Computed values

At the HSE06 + SOC level, holes in ScSr2O3F (P4/nmm) shows a thermoelectric power (TEP) at 600 K with doping of 1e+18 per cubic centimetre of 687 μV/K, a thermoelectric power (TEP) at 600 K with doping of 1e+19 per cubic centimetre of 488 μV/K, a thermoelectric power (TEP) at 600 K with doping of 1e+20 per cubic centimetre of 291 μV/K and a thermoelectric power (TEP) at 600 K with doping of 1e+21 per cubic centimetre of 119 μV/K. At the r²SCAN+rVV10 and r²SCAN level, Cd8Te7Se (F-43m) shows a maximum longitudinal piezoelectric coefficient e_33* of 0.12 C/m2, a maximum longitudinal piezoelectric coefficient d_33* of 3.0 pC/N, a largest piezoelectric shear constant d of 5.1 pC/N, a magnitude of the hydrostatic piezoelectric coefficient d_h of 0.0 pC/N, a largest longitudinal piezoelectric voltage constant of 31.8 mV m/N and a square of the maximum thickness-mode electromechanical coupling factor of 0.2 %.